Calculated properties

compound & system & functional & remark & result \\
\hline
an O vacancy in amorphous InGaZnO4 (cooled at 270 K/ps) & 168-atom sample no. 4 & HSE06 + transition-state theory with r²SCAN prefactors & a learned potential made the glass; not checked against measurements; corrected for the glass's own relaxation & log10 of the effective defect diffusivity in cm²/s at 100 °C, Fermi level at the conduction band minimum, including trapping at charge 0 -25.8; log10 of the effective defect diffusivity in cm²/s at 200 °C, Fermi level at the conduction band minimum, including trapping at charge 0 -20.7; log10 of the effective defect diffusivity in cm²/s at 300 °C, Fermi level at the conduction band minimum, including trapping at charge 0 -17.3; log10 of the effective defect diffusivity in cm²/s at 400 °C, Fermi level at the conduction band minimum, including trapping at charge 0 -15.0 \\
H interstitial in 1:3:6 (In:Ga:Zn) amorphous In-Ga-Zn oxide & simulation cell of 154 atoms, sample ID 2 & r²SCAN + transition-state theory & a learned potential made the glass; the activation energy is too high, to judge by measurements & log10 of the effective defect diffusivity in cm²/s at 100 °C, Fermi level at the conduction band minimum, including trapping at charge -1 -17.6; log10 of the effective defect diffusivity in cm²/s at 200 °C, Fermi level at the conduction band minimum, including trapping at charge -1 -14.0; log10 of the effective defect diffusivity in cm²/s at 300 °C, Fermi level at the conduction band minimum, including trapping at charge -1 -11.7; log10 of the effective defect diffusivity in cm²/s at 400 °C, Fermi level at the conduction band minimum, including trapping at charge -1 -10.1 \\
an O vacancy in amorphous In-Ga oxide (In:Ga = 1:1) & mean over samples & HSE06 + transition-state theory with r²SCAN prefactors & a learned potential made the glass; not checked against measurements & log10 of the effective defect diffusivity in cm²/s at 100 °C, Fermi level at the conduction band minimum, including trapping at charge 0 -20.4; log10 of the effective defect diffusivity in cm²/s at 200 °C, Fermi level at the conduction band minimum, including trapping at charge 0 -16.4; log10 of the effective defect diffusivity in cm²/s at 300 °C, Fermi level at the conduction band minimum, including trapping at charge 0 -13.8; log10 of the effective defect diffusivity in cm²/s at 400 °C, Fermi level at the conduction band minimum, including trapping at charge 0 -12.0 \\
H interstitial in 1:4:1 (In:Ga:Zn) amorphous In-Ga-Zn oxide & simulation cell of 174 atoms, sample ID 8 & HISS + transition-state theory with r²SCAN prefactors & a learned potential made the glass; the activation energy is too high, to judge by measurements & common logarithm of the defect's diffusion coefficient in cm² s⁻¹, charge state +1, 100 °C -22.0; common logarithm of the defect's diffusion coefficient in cm² s⁻¹, charge state +1, 200 °C -17.5; common logarithm of the defect's diffusion coefficient in cm² s⁻¹, charge state +1, 300 °C -14.6; common logarithm of the defect's diffusion coefficient in cm² s⁻¹, charge state +1, 400 °C -12.4 \\
V_O in a-In-Ga-Zn-O (In:Ga:Zn = 1:2:1) & mean over samples & HSE06 (relaxed in HSE06) + transition-state theory with r²SCAN prefactors & a learned potential made the glass; not checked against measurements & common logarithm of the defect's diffusion coefficient in cm² s⁻¹, charge state +2, 100 °C -22.1; common logarithm of the defect's diffusion coefficient in cm² s⁻¹, charge state +2, 200 °C -17.7; common logarithm of the defect's diffusion coefficient in cm² s⁻¹, charge state +2, 300 °C -14.9; common logarithm of the defect's diffusion coefficient in cm² s⁻¹, charge state +2, 400 °C -12.9 \\
H at an interstitial site in amorphous In-Zn oxide (In:Zn = 1:1 at. ratio) & simulation cell of 162 atoms, sample ID 6 & HSE06 + transition-state theory with r²SCAN prefactors & a learned potential made the glass; the activation energy is too high, to judge by measurements; the highest saddle's energy is only estimated & common logarithm of the defect's diffusion coefficient in cm² s⁻¹, charge state +1, 100 °C -15.9; common logarithm of the defect's diffusion coefficient in cm² s⁻¹, charge state +1, 200 °C -12.9; common logarithm of the defect's diffusion coefficient in cm² s⁻¹, charge state +1, 300 °C -11.1; common logarithm of the defect's diffusion coefficient in cm² s⁻¹, charge state +1, 400 °C -9.9 \\
an O vacancy in amorphous In-Ga oxide (In:Ga = 1:2) & 180-atom sample no. 6 & HSE06 + transition-state theory with r²SCAN prefactors & a learned potential made the glass; not checked against measurements; corrected for the glass's own relaxation & log10 of the effective defect diffusivity in cm²/s at 100 °C, Fermi level at the conduction band minimum, including trapping at charge 0 -22.2; log10 of the effective defect diffusivity in cm²/s at 200 °C, Fermi level at the conduction band minimum, including trapping at charge 0 -17.6; log10 of the effective defect diffusivity in cm²/s at 300 °C, Fermi level at the conduction band minimum, including trapping at charge 0 -14.7; log10 of the effective defect diffusivity in cm²/s at 400 °C, Fermi level at the conduction band minimum, including trapping at charge 0 -12.6 \\
interstitial H in amorphous Ga-Zn oxide (Ga:Zn = 1:1) & 162-atom sample no. 2 & HSE06 + transition-state theory with r²SCAN prefactors & a learned potential made the glass; the activation energy is too high, to judge by measurements & common logarithm of the defect's diffusion coefficient in cm² s⁻¹, charge state +1, 100 °C -16.6; common logarithm of the defect's diffusion coefficient in cm² s⁻¹, charge state +1, 200 °C -13.3; common logarithm of the defect's diffusion coefficient in cm² s⁻¹, charge state +1, 300 °C -11.2; common logarithm of the defect's diffusion coefficient in cm² s⁻¹, charge state +1, 400 °C -9.7 \\